First-principles data

crystal & system & functional & total magnetization of the cell [Bohr magnetons] & largest atomic spin magnetic moment [Bohr magnetons] \\
\hline
zircon (ZrSiO$_4$) & substitutional vanadium impurity at the Zr site, 1 in 8 & TM & 0.999 & 0.990 \\